Calculated properties

LAK on r²SCAN geometries run on AlN:C (P6₃mc) with [C] = 6.7×10²⁰ cm⁻³ (1.39% of Al sites), neutral dopant superlattice, lattice fixed at the undoped r2SCAN value, Cs site, without SOC (remark: not checked against measurements; another form is close in energy, and other methods may prefer it) finished: calculated mean energy of the second-lowest majority-spin impurity band in the gap (above the valence band edge) = 2.76 eV, calculated bottom of the second-lowest majority-spin impurity band in the gap (above the valence band edge) = 2.74 eV, calculated top of the second-lowest majority-spin impurity band in the gap (above the valence band edge) = 2.76 eV, filling of the second-lowest majority-spin impurity band in the gap = 100 %, share on C of the second-lowest majority-spin impurity band in the gap = 51 %, share on C's neighbors of the second-lowest majority-spin impurity band in the gap = 24 %
r2SCAN run on MgZnO2 (Pmc2₁) with 12.5% Mo substitution for Mg (2.6×10²¹ cm⁻³), ordered alloy, periodic array of neutral dopants, at the undoped r2SCAN lattice, site symmetry 1, no spin-orbit coupling (remark: not checked against measurements; the host is distorted throughout the cell; another form is close in energy, and other methods may prefer it) finished: calculated mean energy of the second-lowest majority-spin impurity band in the gap (above the valence band edge) = 2.33 eV, calculated bottom of the second-lowest majority-spin impurity band in the gap (above the valence band edge) = 2.22 eV, calculated top of the second-lowest majority-spin impurity band in the gap (above the valence band edge) = 2.40 eV, filling of the second-lowest majority-spin impurity band in the gap = 100 %, share on Mo of the second-lowest majority-spin impurity band in the gap = 60 %, share on Mo's neighbors of the second-lowest majority-spin impurity band in the gap = 18 %
LAK on r²SCAN geometries run on Zn2SnO4 (P4122) with 12.5% Ta substitution for Zn (3.1×10²¹ cm⁻³), neutral dopant in a periodic supercell, site coordinated by 6 O, undoped r2SCAN lattice parameters, site symmetry 1, without SOC (remark: not checked against measurements; its carriers are neither clearly free nor bound) finished: calculated mean energy of the second-lowest majority-spin impurity band in the gap (above the valence band edge) = 1.97 eV, calculated bottom of the second-lowest majority-spin impurity band in the gap (above the valence band edge) = 1.23 eV, calculated top of the second-lowest majority-spin impurity band in the gap (above the valence band edge) = 2.32 eV, filling of the second-lowest majority-spin impurity band in the gap = 100 %, share on Ta of the second-lowest majority-spin impurity band in the gap = 9 %, share on Ta's neighbors of the second-lowest majority-spin impurity band in the gap = 41 %
HSE06 on r²SCAN geometries run on Ga-site-doped GaN (P63mc, [Mn]/([Mn]+[Ga]) = 2.78%, N_Mn = 1.2×10²¹ cm⁻³), periodically repeated neutral impurity with 3m point symmetry, at the pure host's r2SCAN lattice constants, SOC not included (remark: not checked against measurements) finished: calculated mean energy of the second-lowest majority-spin impurity band in the gap (above the valence band edge) = 1.10 eV, calculated bottom of the second-lowest majority-spin impurity band in the gap (above the valence band edge) = 0.96 eV, calculated top of the second-lowest majority-spin impurity band in the gap (above the valence band edge) = 1.52 eV, filling of the second-lowest majority-spin impurity band in the gap = 75 %, share on Mn of the second-lowest majority-spin impurity band in the gap = 51 %, share on Mn's neighbors of the second-lowest majority-spin impurity band in the gap = 30 %